[r2SCAN+rVV10] otherwise H-covered Si(001) (2 × 1), top layer Ge, band of the symmetric Si-H stretch of SiH2 bonded to two Ge (one mode per cell) at the reacting site before the step SiH2* → Si* + H2(g) (bridging the two atoms of one dimer (Ge and Ge)), 2.4 nm² cell: band position (harmonic approximation) = 2197 1/cm, fundamental frequency in the Morse oscillator model = 2116 1/cm, vibrational wavenumber in the harmonic approximation with hydrogen exchanged for deuterium = 1570 1/cm
[r2SCAN+rVV10] α-cristobalite SiO2(101) surface with 4.9 single silanol groups per nm², band of the S-H stretch of SH bonded to Mo (one mode per cell) at the reacting site after the step O-MoCl4* + H2S → O-MoCl3(SH)* + HCl (earlier: MoCl5 binds at O-H and loses Cl as HCl), 1.6 nm² cell (remark: such values missed their lab check in r2SCAN+rVV10; the product may have lower forms): band position (harmonic approximation) = 2616 1/cm, fundamental frequency in the Morse oscillator model = 2509 1/cm, vibrational wavenumber in the harmonic approximation with hydrogen exchanged for deuterium = 1878 1/cm
[rev-vdW-DF2] a-HfO2 (6.7 OH/nm²), band of the symmetric Hf-O stretch of O bonded to two Hf (one mode per cell) at the reacting site after the step O-H* + O-HfCl3* → (O)2HfCl2* + HCl (earlier: HfCl4 binds at O-H and loses Cl as HCl), 1.2 nm² cell (remark: such values missed their lab check in r2SCAN+rVV10; one small patch, and a learned potential made the glass; the product may have lower forms): band position (harmonic approximation) = 598 1/cm